- PdPtNi2Si4 (Pm): WC (remark: doubtful: it includes the strain energy of another functional's geometry) energy of mixing from PtNiSi2 and PdNiSi2 in the P21/m structure 0.515 meV/atom